NiMnTa2 [P4/mmm]
functional: PBEsol
density of states within about 0.2 eV of the Fermi energy: 0.927 states/eV per atom
mean Fermi velocity ⟨vF⟩: 3.242 10⁵ m/s

MgCdO2 [P4/nmm]
functional: LDA
hole effective mass mh* harmonically averaged over directions: 0.696 m0

Hf3Al2YC5N [P1]
functional: r2SCAN
density of states within about 0.4 eV of the Fermi energy: 0.399 states/eV per atom

Cd2Pb3Se5 [R-3m], uniaxial strain ∥ [11-20]: +1%
functional: HSE06
unit-cell parameter c: 51.63 angstrom
ρ: 7.716 g/cm^3
mean NN distance: 2.956 angstrom
shortest Se–X distance (X in the first shell): 2.858 angstrom
d_max from Se to its first coordination shell: 3.061 angstrom
mean transverse strain ε_trans: -0.320 %

Ga4Li3NiCa2 [P-4m2]
functional: MACE-MPA-0 (machine-learned potential)
formation energy: -0.30 eV atom⁻¹

Pt (platinum) [Fm-3m]
functional: EAM (force field)
bulk modulus: 281 GPa
experiment: bulk modulus 278.3 GPa (300 K)

Ni6CoW [P4/mmm]
functional: r2SCAN
formation energy: 0.01 eV atom⁻¹

GaIn3S4Te2 [Cm], P = 4.5 GPa
functional: r2SCAN
remark: doubtful: the average over energy may be far from the value at the Fermi level itself, and can even change the other way
density of states within about 0.2 eV of the Fermi energy: 0.054 states/eV per atom

α-quartz germanium dioxide, uniaxial strain ∥ [0001]: -1%
functional: AM05
ΔE vs. the undeformed cell: 0.389 meV/atom
σ_uniaxial (tensile > 0): -0.956 GPa

Zn2Cu4SiGeS4Te4 [Amm2]
functional: r2SCAN
calculated energy band gap: 0.00 eV

CuCaAsF [P4/nmm], in the SrCuAsF lattice
functional: BLYP
calculated energy band gap: 0.00 eV

ε-bismuth oxide, uniaxial strain ∥ [100]: +1%
functional: GW (G0W0 from r2SCAN)
calculated direct gap Eg,dir: 3.266 eV
median energy of optical transitions: 7.063 eV
experiment: unstrained Bi2O3 (β, tetragonal, P-421c): band gap 2.58 eV